## a-SiO2 between two Ru(0001) contacts (1.1 extra O/nm²), Si atom (bonded to 3 O at 1.63 to 1.66 Å and 1 Si at 2.51 Å; 1.4 Å from the defect's centre; 4.8 Å into the amorphous SiO2 from the electrode's outer plane) at an O vacancy (3.8 Å into the amorphous SiO2 from the electrode's outer plane) in a stack
LAK ΔSCF on r2SCAN geometries results
remark: atoms' shifts narrowly missed their lab check; one small model of the interface; the oxide's binding energies are probably too high
Fermi-level-referenced Si 2p binding energy (calibrated with one measured line): 102.77 eV